Relaxed structures from a DFT study of the reaction O-WF3(OH)2* + H2O → O-WF2(OH)3* + HF (co-reactant's ligand exchange; following O-H* + WF6 → O-WF5* + HF and then O-WF5* + H2O → O-WF4(OH)* + HF and then O-WF4(OH)* + H2O → O-WF3(OH)2* + HF; the grafted W is bonded to one O of the surface) on α-cristobalite SiO2(101) with 4.9 single silanols per nm²

They can include metastable forms, forms that only their symmetry keeps from distorting, and reference structures, such as a clean host or a free molecule. Many lattices were held, and may come from another functional. Learned potentials proposed many of the starting structures, and made any amorphous part.

A slab (3 F, 17 H, 66 O, 32 Si and 1 W atoms), relaxed in r2SCAN+rVV10 with the first 40 atoms held:
119
Lattice="12.8567 0 0 -2.0524 12.6918 0 0 0 27.5" pbc="T T F"
H 7.08 2.814 6
H 3.353 5.987 6
H -0.375 9.16 6
H 8.755 12.333 6
H 1.73 0.184 6.474
H 10.859 3.357 6.474
H 7.132 6.53 6.474
H 3.405 9.703 6.474
O 5.86 1.102 7.332
O 2.133 4.275 7.332
O 11.262 7.448 7.332
O 7.535 10.621 7.332
Si 6.589 2.542 7.355
Si 2.862 5.715 7.355
Si -0.866 8.888 7.355
Si 8.264 12.061 7.355
Si 2.254 0.294 7.843
O 9.266 0.518 7.774
Si 11.383 3.467 7.843
O 5.539 3.691 7.774
Si 7.656 6.64 7.843
O 1.812 6.864 7.774
Si 3.929 9.813 7.843
O 10.942 10.037 7.774
O 0 2.816 7.898
O 9.129 5.989 7.898
O 5.402 9.162 7.898
O 1.675 12.335 7.898
Si 5.232 0.017 8.345
O 2.383 1.84 8.29
Si 1.505 3.19 8.345
O 11.512 5.013 8.29
Si 10.634 6.363 8.345
O 7.785 8.186 8.29
Si 6.907 9.536 8.345
O 4.058 11.358 8.29
O 7.806 2.577 8.414
O 4.078 5.75 8.414
O 0.351 8.923 8.414
O 9.48 12.096 8.414
Si 9.11 1.724 8.845
Si 1.646 8.063 8.848
O 10.41 2.679 8.863
Si 5.379 4.892 8.851
O 6.678 5.851 8.864
O 2.952 9.018 8.87
Si 10.779 11.238 8.853
O -0.771 12.19 8.868
O 1.565 3.83 9.825
O 10.643 7.042 9.814
O 6.913 10.157 9.832
O 5.252 0.602 9.853
O 8.943 1.153 10.342
O 5.209 4.284 10.338
O 1.401 7.466 10.327
O 10.573 10.674 10.355
O 0.187 2.1 11.216
O 9.225 5.363 11.206
Si 4.647 0.404 11.332
Si 0.923 3.541 11.271
Si 10.017 6.771 11.274
Si 6.287 9.968 11.306
O 5.466 8.58 11.372
O 1.804 11.685 11.426
O 3.634 1.623 11.645
O -0.135 4.708 11.618
O 5.315 11.221 11.623
O 8.997 7.948 11.706
Si 9.489 1.404 11.846
Si 1.955 7.605 11.839
Si 5.737 4.531 11.852
O 3.433 6.976 11.939
Si -1.748 10.839 11.875
O -0.283 10.178 12.023
O 10.943 0.74 12.059
O 7.202 3.893 12.084
O 9.636 2.971 12.2
O 5.866 6.103 12.169
Si 8.739 4.308 12.342
O 2.088 9.163 12.264
O -1.59 12.395 12.296
O 5.825 0.461 12.442
Si 12.486 1.086 12.355
O 2.075 3.563 12.41
O 11.214 6.752 12.361
Si 4.936 7.411 12.373
O 7.496 10.019 12.378
Si 1.244 10.528 12.408
Si -0.357 5.853 12.745
O 8.434 0.691 12.829
Si 3.436 2.769 12.774
O 4.693 3.778 12.84
O 0.945 6.814 12.826
Si 8.775 9.126 12.795
Si 5.146 12.357 12.764
O 10.079 10.08 12.862
O -0.201 1.799 13.813
O 8.925 4.986 13.809
O 5.066 7.838 13.914
O 1.43 10.936 13.979
O 3.185 2.057 14.221
H 9.821 4.962 14.177
O -0.735 5.155 14.166
O 5.052 11.655 14.206
H 0.642 1.669 14.264
H -0.395 4.266 14.324
H 4.411 8.423 14.346
O 8.415 8.528 14.272
H 1.445 11.851 14.278
H 8.502 7.577 14.403
H 3.887 2.09 14.877
H 2.692 9.969 14.906
H 6.839 9.293 15.19
O 3.557 9.644 15.237
O 6.197 9.795 15.732
W 4.782 10.927 15.916
F 3.239 12.038 15.999
F 5.706 12.383 16.63
F 4.465 10.408 17.668

A slab (3 F, 19 H, 67 O, 32 Si and 1 W atoms), relaxed in r2SCAN+rVV10 with the first 40 atoms held:
122
Lattice="12.8567 0 0 -2.0524 12.6918 0 0 0 27.5" pbc="T T F"
H 7.08 2.814 6
H 3.353 5.987 6
H -0.375 9.16 6
H 8.755 12.333 6
H 1.73 0.184 6.474
H 10.859 3.357 6.474
H 7.132 6.53 6.474
H 3.405 9.703 6.474
O 5.86 1.102 7.332
O 2.133 4.275 7.332
O 11.262 7.448 7.332
O 7.535 10.621 7.332
Si 6.589 2.542 7.355
Si 2.862 5.715 7.355
Si -0.866 8.888 7.355
Si 8.264 12.061 7.355
Si 2.254 0.294 7.843
O 9.266 0.518 7.774
Si 11.383 3.467 7.843
O 5.539 3.691 7.774
Si 7.656 6.64 7.843
O 1.812 6.864 7.774
Si 3.929 9.813 7.843
O 10.942 10.037 7.774
O 0 2.816 7.898
O 9.129 5.989 7.898
O 5.402 9.162 7.898
O 1.675 12.335 7.898
Si 5.232 0.017 8.345
O 2.383 1.84 8.29
Si 1.505 3.19 8.345
O 11.512 5.013 8.29
Si 10.634 6.363 8.345
O 7.785 8.186 8.29
Si 6.907 9.536 8.345
O 4.058 11.358 8.29
O 7.806 2.577 8.414
O 4.078 5.75 8.414
O 0.351 8.923 8.414
O 9.48 12.096 8.414
Si 9.109 1.722 8.85
Si 1.644 8.065 8.847
O 10.41 2.677 8.865
Si 5.378 4.893 8.856
O 6.679 5.85 8.866
O 2.955 9.013 8.87
Si 10.781 11.238 8.854
O -0.773 12.193 8.866
O 5.252 0.638 9.833
O 1.551 3.836 9.821
O 10.677 7.019 9.814
O 6.908 10.135 9.849
O 1.379 7.485 10.33
O 8.938 1.155 10.352
O 5.196 4.327 10.361
O 10.587 10.666 10.351
O 0.153 2.12 11.222
O 9.206 5.351 11.194
Si 4.619 0.381 11.292
Si 0.898 3.557 11.264
Si 10.004 6.76 11.251
Si 6.3 9.921 11.33
O 1.816 11.64 11.303
O 5.471 8.527 11.368
O 3.584 1.574 11.632
O -0.153 4.734 11.604
O 8.993 7.964 11.595
O 5.314 11.158 11.675
Si 1.913 7.631 11.846
Si 9.457 1.393 11.869
Si 5.685 4.513 11.896
O 3.383 6.974 11.946
Si -1.75 10.845 11.877
O 10.918 0.758 12.102
O 7.167 3.915 12.114
O -0.277 10.214 12.055
O 9.579 2.961 12.234
Si 8.71 4.318 12.346
O 5.781 6.075 12.312
O 2.087 9.178 12.286
O -1.619 12.406 12.279
O 5.804 0.452 12.391
Si 12.469 1.1 12.367
O 2.058 3.591 12.392
O 11.168 6.745 12.375
Si 4.877 7.407 12.377
O 7.481 9.926 12.43
Si 1.26 10.57 12.398
Si -0.387 5.863 12.743
O 8.404 0.647 12.836
Si 3.369 2.717 12.763
O 4.652 3.699 12.84
O 0.899 6.845 12.834
Si 8.807 9.059 12.782
O 10.071 10.068 12.841
Si 5.099 12.336 12.763
O -0.18 1.804 13.826
O 8.922 5.026 13.801
O 4.903 7.956 13.916
O 1.447 11.2 13.88
H 9.826 4.997 14.149
H 0.72 1.752 14.181
O 3.007 2.027 14.193
O -0.748 5.144 14.161
H 8.671 7.354 14.219
O 8.598 8.316 14.204
H 4.191 8.572 14.192
O 4.836 11.655 14.208
H -0.419 4.246 14.293
H 3.463 1.211 14.43
H 2.155 10.799 14.416
H 5.946 8.812 14.974
F 3.549 9.864 15.145
O 6.134 9.611 15.531
O 6.337 12.446 15.83
W 5.076 11.031 15.948
F 3.56 11.954 16.57
H 6.798 12.563 16.671
H 3.227 9.384 17.103
O 4.136 9.513 17.407
F 5.794 11.171 17.721
H 4.124 9.919 18.283

A slab (3 F, 19 H, 67 O, 32 Si and 1 W atoms), relaxed in r2SCAN+rVV10 with the first 40 atoms held:
122
Lattice="12.8567 0 0 -2.0524 12.6918 0 0 0 27.5" pbc="T T F"
H 7.08 2.814 6
H 3.353 5.987 6
H -0.375 9.16 6
H 8.755 12.333 6
H 1.73 0.184 6.474
H 10.859 3.357 6.474
H 7.132 6.53 6.474
H 3.405 9.703 6.474
O 5.86 1.102 7.332
O 2.133 4.275 7.332
O 11.262 7.448 7.332
O 7.535 10.621 7.332
Si 6.589 2.542 7.355
Si 2.862 5.715 7.355
Si -0.866 8.888 7.355
Si 8.264 12.061 7.355
Si 2.254 0.294 7.843
O 9.266 0.518 7.774
Si 11.383 3.467 7.843
O 5.539 3.691 7.774
Si 7.656 6.64 7.843
O 1.812 6.864 7.774
Si 3.929 9.813 7.843
O 10.942 10.037 7.774
O 0 2.816 7.898
O 9.129 5.989 7.898
O 5.402 9.162 7.898
O 1.675 12.335 7.898
Si 5.232 0.017 8.345
O 2.383 1.84 8.29
Si 1.505 3.19 8.345
O 11.512 5.013 8.29
Si 10.634 6.363 8.345
O 7.785 8.186 8.29
Si 6.907 9.536 8.345
O 4.058 11.358 8.29
O 7.806 2.577 8.414
O 4.078 5.75 8.414
O 0.351 8.923 8.414
O 9.48 12.096 8.414
Si 9.112 1.724 8.846
Si 1.643 8.063 8.845
O 10.411 2.681 8.865
Si 5.378 4.893 8.858
O 6.68 5.85 8.866
O 2.953 9.012 8.871
Si 10.779 11.238 8.852
O -0.772 12.191 8.866
O 5.266 0.612 9.849
O 1.548 3.839 9.82
O 10.68 7.02 9.814
O 6.901 10.128 9.855
O 8.957 1.155 10.346
O 1.372 7.456 10.316
O 10.561 10.667 10.344
O 5.198 4.335 10.367
O 0.164 2.116 11.223
O 9.192 5.365 11.191
Si 4.626 0.368 11.31
Si 0.899 3.557 11.264
Si 10.004 6.766 11.25
Si 6.304 9.912 11.341
O 1.778 11.653 11.319
O 5.468 8.522 11.385
O 3.618 1.587 11.639
O -0.159 4.723 11.615
O 9.001 7.977 11.594
O 5.322 11.148 11.705
Si 1.9 7.614 11.831
Si 9.473 1.413 11.861
Si 5.689 4.522 11.902
O 3.371 6.953 11.941
Si 11.099 10.839 11.863
O -0.295 10.177 12.006
O 10.927 0.768 12.119
O 7.169 3.92 12.12
O 9.596 2.982 12.217
O 2.077 9.167 12.235
Si 8.712 4.328 12.345
O 5.78 6.084 12.323
O -1.606 12.399 12.265
O 5.786 0.388 12.444
Si 12.485 1.093 12.369
O 2.066 3.595 12.386
O 11.162 6.736 12.379
Si 4.855 7.403 12.378
O 7.481 9.909 12.444
Si 1.235 10.545 12.374
O 8.391 0.694 12.811
Si 3.378 2.729 12.763
Si -0.394 5.856 12.751
O 0.891 6.839 12.83
Si 8.82 9.059 12.793
O 10.066 10.089 12.847
Si 5.125 12.336 12.783
O 4.658 3.713 12.853
O -0.142 1.783 13.831
O 8.92 5.029 13.803
O 4.831 7.977 13.912
O 1.427 11.133 13.873
H 9.825 5.017 14.15
H 0.771 1.759 14.156
O 3.001 2.037 14.19
O -0.756 5.143 14.17
H 8.631 7.352 14.225
O 8.665 8.317 14.217
H -0.414 4.252 14.313
H 3.978 8.3 14.282
O 5.059 11.719 14.288
H 3.486 1.243 14.441
H 1.833 10.488 14.479
H 5.767 8.852 14.808
F 2.845 9.163 15.213
O 6.149 9.574 15.399
O 7.407 12.115 15.456
H 3.388 9.703 15.921
W 5.811 11.265 15.94
H 8.131 12.301 16.063
F 7.039 0.125 16.642
O 4.124 10.483 16.705
H 3.606 11.115 17.217
F 6.619 11.038 17.612

A slab (3 F, 19 H, 67 O, 32 Si and 1 W atoms), relaxed in r2SCAN+rVV10 with the first 40 atoms held:
122
Lattice="12.8567 0 0 -2.0524 12.6918 0 0 0 27.5" pbc="T T F"
H 7.08 2.814 6
H 3.353 5.987 6
H -0.375 9.16 6
H 8.755 12.333 6
H 1.73 0.184 6.474
H 10.859 3.357 6.474
H 7.132 6.53 6.474
H 3.405 9.703 6.474
O 5.86 1.102 7.332
O 2.133 4.275 7.332
O 11.262 7.448 7.332
O 7.535 10.621 7.332
Si 6.589 2.542 7.355
Si 2.862 5.715 7.355
Si -0.866 8.888 7.355
Si 8.264 12.061 7.355
Si 2.254 0.294 7.843
O 9.266 0.518 7.774
Si 11.383 3.467 7.843
O 5.539 3.691 7.774
Si 7.656 6.64 7.843
O 1.812 6.864 7.774
Si 3.929 9.813 7.843
O 10.942 10.037 7.774
O 0 2.816 7.898
O 9.129 5.989 7.898
O 5.402 9.162 7.898
O 1.675 12.335 7.898
Si 5.232 0.017 8.345
O 2.383 1.84 8.29
Si 1.505 3.19 8.345
O 11.512 5.013 8.29
Si 10.634 6.363 8.345
O 7.785 8.186 8.29
Si 6.907 9.536 8.345
O 4.058 11.358 8.29
O 7.806 2.577 8.414
O 4.078 5.75 8.414
O 0.351 8.923 8.414
O 9.48 12.096 8.414
Si 9.109 1.722 8.844
Si 5.382 4.895 8.846
Si 1.646 8.063 8.847
Si 10.777 11.236 8.849
O 10.411 2.677 8.864
O 6.679 5.855 8.864
O 2.952 9.018 8.869
O -0.773 12.189 8.869
O 1.568 3.804 9.84
O 10.657 7.048 9.81
O 6.918 10.172 9.827
O 5.234 0.603 9.855
O 8.928 1.148 10.339
O 5.237 4.293 10.336
O 1.409 7.458 10.324
O 10.553 10.638 10.333
O 9.311 5.33 11.208
O 0.197 2.113 11.295
Si 0.955 3.537 11.307
Si 10.059 6.761 11.277
Si 6.314 9.966 11.307
Si 4.663 0.394 11.35
O 5.498 8.575 11.354
O 1.825 11.677 11.448
O 3.655 1.611 11.705
O -0.083 4.722 11.655
O 9.01 7.908 11.719
O 5.335 11.201 11.661
Si 9.521 1.368 11.829
Si 5.801 4.55 11.833
Si 1.998 7.608 11.822
Si -1.727 10.792 11.836
O 3.471 6.959 11.899
O -0.26 10.127 11.935
O 10.968 0.677 11.98
O 7.261 3.901 12.059
O 9.686 2.931 12.197
O 5.921 6.119 12.166
O 2.152 9.168 12.226
O -1.559 12.347 12.242
Si 8.805 4.279 12.336
O 5.869 0.476 12.427
Si 12.499 1.025 12.362
O 2.123 3.571 12.437
O 11.262 6.773 12.357
Si 4.963 7.41 12.353
O 7.533 10.004 12.368
Si 1.246 10.495 12.394
O 8.481 0.664 12.837
Si 3.499 2.805 12.784
O 4.76 3.804 12.823
Si -0.308 5.884 12.761
O 0.998 6.837 12.837
Si 8.802 9.101 12.795
Si 5.171 12.356 12.782
O 10.12 10.038 12.851
O 8.988 4.947 13.809
O -0.188 1.632 13.857
O 5.054 7.849 13.895
O 1.358 10.863 13.97
H 9.887 4.932 14.17
O -0.702 5.221 14.196
O 5.045 11.698 14.243
O 3.382 2.198 14.309
H 4.387 8.439 14.301
O 8.433 8.521 14.276
H -0.253 4.407 14.449
H 8.544 7.575 14.423
H 0.792 11.555 14.389
H 0.332 1.075 14.464
H 4.211 2.213 14.8
H 2.46 0.888 14.918
H 2.638 10.04 14.852
O 1.893 0.111 15.132
H 6.783 9.284 15.188
O 3.5 9.695 15.191
O 6.141 9.777 15.736
W 4.736 10.926 15.925
F 3.222 12.065 16.061
H -0.078 12.673 16.084
F 5.686 12.341 16.693
F 4.397 10.348 17.659

A slab (3 F, 19 H, 67 O, 32 Si and 1 W atoms), relaxed in r2SCAN+rVV10 with the first 40 atoms held:
122
Lattice="12.8567 0 0 -2.0524 12.6918 0 0 0 27.5" pbc="T T F"
H 7.08 2.814 6
H 3.353 5.987 6
H -0.375 9.16 6
H 8.755 12.333 6
H 1.73 0.184 6.474
H 10.859 3.357 6.474
H 7.132 6.53 6.474
H 3.405 9.703 6.474
O 5.86 1.102 7.332
O 2.133 4.275 7.332
O 11.262 7.448 7.332
O 7.535 10.621 7.332
Si 6.589 2.542 7.355
Si 2.862 5.715 7.355
Si -0.866 8.888 7.355
Si 8.264 12.061 7.355
Si 2.254 0.294 7.843
O 9.266 0.518 7.774
Si 11.383 3.467 7.843
O 5.539 3.691 7.774
Si 7.656 6.64 7.843
O 1.812 6.864 7.774
Si 3.929 9.813 7.843
O 10.942 10.037 7.774
O 0 2.816 7.898
O 9.129 5.989 7.898
O 5.402 9.162 7.898
O 1.675 12.335 7.898
Si 5.232 0.017 8.345
O 2.383 1.84 8.29
Si 1.505 3.19 8.345
O 11.512 5.013 8.29
Si 10.634 6.363 8.345
O 7.785 8.186 8.29
Si 6.907 9.536 8.345
O 4.058 11.358 8.29
O 7.806 2.577 8.414
O 4.078 5.75 8.414
O 0.351 8.923 8.414
O 9.48 12.096 8.414
Si 9.112 1.724 8.849
Si 1.645 8.061 8.845
O 10.41 2.68 8.864
Si 5.376 4.889 8.854
O 6.676 5.85 8.864
O 2.951 9.018 8.87
Si 10.784 11.238 8.855
O -0.77 12.194 8.867
O 1.533 3.903 9.779
O 10.673 7.036 9.811
O 6.886 10.153 9.841
O 5.222 0.605 9.864
O 5.208 4.258 10.333
O 1.393 7.446 10.313
O 8.971 1.159 10.356
O 10.616 10.669 10.36
O 0.28 2.118 11.198
Si 0.92 3.605 11.229
O 9.23 5.362 11.193
Si 10.035 6.762 11.261
Si 6.304 9.953 11.334
Si 4.671 0.43 11.373
O 5.481 8.571 11.425
O 1.881 11.689 11.52
O -0.192 4.713 11.599
O 9.018 7.956 11.651
O 5.336 11.191 11.724
O 3.651 1.62 11.765
Si 5.742 4.502 11.847
Si 1.971 7.574 11.816
Si 9.545 1.416 11.853
O 3.446 6.933 11.888
Si -1.686 10.852 11.876
O 11.016 0.796 12.062
O 7.213 3.869 12.068
O 5.893 6.079 12.13
O -0.223 10.198 12.057
O 9.651 2.984 12.216
O 2.133 9.128 12.229
O 2.131 3.751 12.276
Si 8.74 4.312 12.332
O -1.548 12.409 12.279
O 5.903 0.517 12.442
Si 12.568 1.125 12.353
O 11.206 6.762 12.375
Si 4.937 7.359 12.366
O 7.546 10.011 12.371
Si 1.314 10.498 12.463
Si -0.363 5.853 12.743
Si 8.838 9.125 12.745
O 8.523 0.663 12.847
Si 3.374 2.862 12.792
O 0.953 6.795 12.807
Si 5.2 12.375 12.814
O 4.712 3.771 12.86
O 10.133 10.076 12.851
O -0.077 1.849 13.794
O 8.916 5.022 13.79
O 5.036 7.692 13.931
O 1.538 10.829 14.039
H 0.843 1.908 14.111
O 2.84 2.349 14.229
H 9.803 4.973 14.175
O -0.734 5.157 14.165
O 8.505 8.465 14.219
H -0.377 4.277 14.338
H 8.539 7.501 14.289
O 5.006 11.806 14.312
H 5.178 0.607 14.357
H 4.46 8.348 14.365
H 1.684 11.751 14.357
H 3.404 1.715 14.725
H 7.251 9.155 14.924
H 2.906 10.007 14.92
O 4.455 0.471 14.99
O 3.771 9.685 15.27
O 6.502 9.725 15.281
H 4.897 0.136 15.799
W 5.183 10.767 15.9
F 6.304 12.111 16.535
F 3.803 11.852 16.7
F 5.227 9.928 17.552

A slab (3 F, 19 H, 67 O, 32 Si and 1 W atoms), relaxed in r2SCAN+rVV10 with the first 40 atoms held:
122
Lattice="12.8567 0 0 -2.0524 12.6918 0 0 0 27.5" pbc="T T F"
H 7.08 2.814 6
H 3.353 5.987 6
H -0.375 9.16 6
H 8.755 12.333 6
H 1.73 0.184 6.474
H 10.859 3.357 6.474
H 7.132 6.53 6.474
H 3.405 9.703 6.474
O 5.86 1.102 7.332
O 2.133 4.275 7.332
O 11.262 7.448 7.332
O 7.535 10.621 7.332
Si 6.589 2.542 7.355
Si 2.862 5.715 7.355
Si -0.866 8.888 7.355
Si 8.264 12.061 7.355
Si 2.254 0.294 7.843
O 9.266 0.518 7.774
Si 11.383 3.467 7.843
O 5.539 3.691 7.774
Si 7.656 6.64 7.843
O 1.812 6.864 7.774
Si 3.929 9.813 7.843
O 10.942 10.037 7.774
O 0 2.816 7.898
O 9.129 5.989 7.898
O 5.402 9.162 7.898
O 1.675 12.335 7.898
Si 5.232 0.017 8.345
O 2.383 1.84 8.29
Si 1.505 3.19 8.345
O 11.512 5.013 8.29
Si 10.634 6.363 8.345
O 7.785 8.186 8.29
Si 6.907 9.536 8.345
O 4.058 11.358 8.29
O 7.806 2.577 8.414
O 4.078 5.75 8.414
O 0.351 8.923 8.414
O 9.48 12.096 8.414
Si 9.104 1.724 8.834
O 10.412 2.67 8.868
Si 5.379 4.89 8.851
O 6.678 5.852 8.864
Si 1.646 8.063 8.851
O 2.953 9.017 8.87
Si 10.781 11.239 8.86
O -0.77 12.191 8.866
O 5.265 0.613 9.846
O 1.578 3.816 9.829
O 10.657 7.04 9.814
O 6.912 10.156 9.835
O 8.868 1.146 10.319
O 5.22 4.275 10.335
O 1.401 7.482 10.338
O 10.599 10.695 10.375
O 9.271 5.33 11.195
Si 4.685 0.403 11.333
O 0.272 2.087 11.296
Si 0.978 3.538 11.297
Si 10.048 6.746 11.276
Si 6.309 9.949 11.316
O 5.487 8.564 11.382
O 1.871 11.668 11.423
O -0.098 4.697 11.617
O 3.658 1.603 11.66
O 9.011 7.907 11.714
O 5.337 11.192 11.67
Si 9.505 1.376 11.78
Si 5.762 4.514 11.845
Si 1.965 7.604 11.849
O 10.951 0.68 11.868
O 3.444 6.971 11.922
Si -1.731 10.857 11.903
O 7.233 3.879 12.061
O -0.25 10.231 12.059
O 9.663 2.931 12.17
O 5.887 6.089 12.158
Si 8.773 4.275 12.323
O 2.099 9.155 12.301
O 5.887 0.482 12.417
Si 12.44 1.089 12.368
O 2.149 3.607 12.412
O 11.24 6.729 12.366
Si 4.948 7.386 12.368
O 7.531 9.996 12.374
Si 1.288 10.543 12.43
O -1.629 12.396 12.382
O 8.509 0.656 12.836
Si 3.476 2.752 12.786
O 4.734 3.766 12.843
Si -0.328 5.829 12.753
O 0.963 6.803 12.839
Si 8.806 9.098 12.787
Si 5.176 12.356 12.779
O 10.115 10.035 12.864
O 12.41 1.856 13.795
O 8.969 4.936 13.797
O 5.07 7.787 13.917
O 1.531 10.988 13.986
H 9.872 4.926 14.149
O 3.311 1.948 14.186
H -0.433 4.17 14.238
O -0.696 5.099 14.161
H 4.451 8.409 14.345
O 8.436 8.497 14.269
O 5.091 11.728 14.254
H 1.391 11.901 14.265
H 11.753 1.493 14.433
H 8.502 7.542 14.388
H 9.581 0.614 14.533
H 2.817 10.052 14.946
H 3.319 2.425 15.018
O 10.349 0.712 15.113
H 7.042 9.228 15.094
O 3.671 9.686 15.266
O 6.35 9.75 15.571
W 4.979 10.881 15.932
H 10.019 0.485 15.99
F 3.526 12.023 16.294
F 6.076 12.265 16.61
F 4.826 10.261 17.674

A slab (3 F, 19 H, 67 O, 32 Si and 1 W atoms), relaxed in r2SCAN+rVV10 with the first 40 atoms held:
122
Lattice="12.8567 0 0 -2.0524 12.6918 0 0 0 27.5" pbc="T T F"
H 7.08 2.814 6
H 3.353 5.987 6
H -0.375 9.16 6
H 8.755 12.333 6
H 1.73 0.184 6.474
H 10.859 3.357 6.474
H 7.132 6.53 6.474
H 3.405 9.703 6.474
O 5.86 1.102 7.332
O 2.133 4.275 7.332
O 11.262 7.448 7.332
O 7.535 10.621 7.332
Si 6.589 2.542 7.355
Si 2.862 5.715 7.355
Si -0.866 8.888 7.355
Si 8.264 12.061 7.355
Si 2.254 0.294 7.843
O 9.266 0.518 7.774
Si 11.383 3.467 7.843
O 5.539 3.691 7.774
Si 7.656 6.64 7.843
O 1.812 6.864 7.774
Si 3.929 9.813 7.843
O 10.942 10.037 7.774
O 0 2.816 7.898
O 9.129 5.989 7.898
O 5.402 9.162 7.898
O 1.675 12.335 7.898
Si 5.232 0.017 8.345
O 2.383 1.84 8.29
Si 1.505 3.19 8.345
O 11.512 5.013 8.29
Si 10.634 6.363 8.345
O 7.785 8.186 8.29
Si 6.907 9.536 8.345
O 4.058 11.358 8.29
O 7.806 2.577 8.414
O 4.078 5.75 8.414
O 0.351 8.923 8.414
O 9.48 12.096 8.414
Si 9.108 1.722 8.845
Si 5.382 4.894 8.845
Si 1.646 8.064 8.847
Si 10.777 11.236 8.85
O 10.411 2.676 8.864
O 6.679 5.855 8.864
O 2.953 9.018 8.87
O -0.773 12.19 8.87
O 1.569 3.808 9.838
O 10.656 7.05 9.81
O 6.914 10.172 9.827
O 5.232 0.606 9.854
O 8.928 1.147 10.338
O 5.236 4.285 10.331
O 1.41 7.461 10.325
O 10.563 10.636 10.335
O 9.309 5.338 11.213
O 0.199 2.12 11.294
Si 0.956 3.545 11.305
Si 10.061 6.766 11.279
Si 6.315 9.975 11.31
Si 4.668 0.401 11.352
O 5.499 8.586 11.371
O 1.835 11.683 11.457
O 3.655 1.615 11.709
O -0.079 4.732 11.651
O 9.014 7.915 11.726
O 5.338 11.211 11.666
Si 9.526 1.371 11.827
Si 5.804 4.548 11.826
Si 2.004 7.612 11.821
Si -1.717 10.798 11.838
O 3.476 6.96 11.891
O -0.25 10.135 11.949
O 10.973 0.68 11.975
O 7.263 3.897 12.055
O 5.929 6.119 12.144
O 9.692 2.936 12.189
O 2.161 9.171 12.225
O -1.553 12.354 12.236
Si 8.806 4.279 12.335
O 5.878 0.494 12.422
Si 12.502 1.03 12.36
O 2.126 3.58 12.433
O 11.266 6.779 12.356
Si 4.968 7.404 12.353
O 7.542 10.02 12.362
Si 1.259 10.499 12.404
O 8.489 0.672 12.841
Si 3.501 2.813 12.783
O 4.762 3.812 12.821
Si -0.303 5.891 12.76
O 1.003 6.843 12.837
Si 8.806 9.115 12.791
Si 5.174 12.369 12.785
O 10.128 10.045 12.853
O 8.984 4.94 13.811
O -0.187 1.632 13.856
O 5.059 7.807 13.903
O 1.384 10.864 13.98
H 9.881 4.92 14.177
O -0.697 5.227 14.194
O 5.04 11.718 14.247
O 3.382 2.212 14.31
H 4.414 8.417 14.315
O 8.424 8.545 14.277
H 8.542 7.602 14.437
H 0.813 11.551 14.396
H 0.35 1.079 14.453
H -0.241 4.419 14.454
H 4.199 2.27 14.818
H 2.461 0.901 14.915
H 2.693 10.025 14.872
O 1.886 0.126 15.119
H 6.895 9.283 15.145
O 3.557 9.677 15.196
O 6.219 9.777 15.657
W 4.811 10.9 15.922
H 1.933 0.009 16.075
F 3.296 12.018 16.153
F 5.78 12.306 16.684
F 4.543 10.27 17.65

A slab (3 F, 17 H, 66 O, 32 Si and 1 W atoms), relaxed in r2SCAN+rVV10 with the first 40 atoms held:
119
Lattice="12.8567 0 0 -2.0524 12.6918 0 0 0 27.5" pbc="T T F"
H 7.08 2.814 6
H 3.353 5.987 6
H -0.375 9.16 6
H 8.755 12.333 6
H 1.73 0.184 6.474
H 10.859 3.357 6.474
H 7.132 6.53 6.474
H 3.405 9.703 6.474
O 5.86 1.102 7.332
O 2.133 4.275 7.332
O 11.262 7.448 7.332
O 7.535 10.621 7.332
Si 6.589 2.542 7.355
Si 2.862 5.715 7.355
Si -0.866 8.888 7.355
Si 8.264 12.061 7.355
Si 2.254 0.294 7.843
O 9.266 0.518 7.774
Si 11.383 3.467 7.843
O 5.539 3.691 7.774
Si 7.656 6.64 7.843
O 1.812 6.864 7.774
Si 3.929 9.813 7.843
O 10.942 10.037 7.774
O 0 2.816 7.898
O 9.129 5.989 7.898
O 5.402 9.162 7.898
O 1.675 12.335 7.898
Si 5.232 0.017 8.345
O 2.383 1.84 8.29
Si 1.505 3.19 8.345
O 11.512 5.013 8.29
Si 10.634 6.363 8.345
O 7.785 8.186 8.29
Si 6.907 9.536 8.345
O 4.058 11.358 8.29
O 7.806 2.577 8.414
O 4.078 5.75 8.414
O 0.351 8.923 8.414
O 9.48 12.096 8.414
Si 9.11 1.723 8.847
Si 1.644 8.066 8.849
O 10.41 2.678 8.865
Si 5.378 4.892 8.856
O 6.679 5.85 8.866
O 2.956 9.013 8.87
Si 10.778 11.237 8.851
O -0.772 12.189 8.867
O 5.266 0.625 9.841
O 1.557 3.837 9.82
O 10.679 7.018 9.815
O 6.903 10.135 9.851
O 8.95 1.151 10.349
O 1.386 7.495 10.337
O 10.55 10.66 10.34
O 5.197 4.314 10.355
O 0.189 2.091 11.206
O 9.219 5.335 11.186
Si 4.635 0.348 11.299
Si 0.918 3.535 11.265
Si 10.018 6.743 11.254
Si 6.32 9.898 11.337
O 1.84 11.603 11.285
O 5.507 8.497 11.374
O -0.145 4.697 11.62
O 9.002 7.939 11.616
O 3.599 1.534 11.653
O 5.32 11.117 11.716
Si 9.488 1.391 11.859
Si 5.698 4.487 11.889
O 3.394 6.973 11.944
Si 1.918 7.622 11.856
Si -1.748 10.817 11.853
O -0.277 10.164 11.954
O 10.946 0.75 12.092
O 7.184 3.891 12.093
O 9.605 2.955 12.233
Si 8.722 4.304 12.338
O 5.79 6.047 12.308
O 2.077 9.163 12.333
O -1.599 12.373 12.265
O 5.815 0.403 12.413
Si 12.504 1.075 12.356
O 2.085 3.569 12.385
O 11.183 6.718 12.375
Si 4.893 7.382 12.377
O 7.51 9.923 12.426
Si 1.236 10.55 12.369
O 8.431 0.644 12.825
Si 3.387 2.689 12.773
O 4.678 3.663 12.837
Si -0.376 5.834 12.752
O 0.913 6.812 12.831
Si 8.824 9.044 12.793
O 10.096 10.043 12.843
Si 5.133 12.326 12.767
O -0.133 1.778 13.81
O 8.917 5.012 13.795
O 1.318 11.26 13.821
O 4.919 7.935 13.914
H 0.765 1.716 14.171
O 3.017 2.021 14.209
H 9.815 4.981 14.158
O -0.742 5.127 14.173
H 8.645 7.361 14.248
O 8.597 8.325 14.223
H 4.123 8.396 14.236
H -0.394 4.24 14.325
O 4.999 11.721 14.276
H 3.487 1.226 14.486
H 1.811 10.828 14.53
H 5.865 8.872 15.072
F 3.369 9.716 15.215
O 5.881 9.634 15.698
W 4.665 10.981 15.939
F 3.108 12.055 15.988
O 5.77 12.172 16.832
F 4.128 10.36 17.62
H 5.876 12.262 17.785
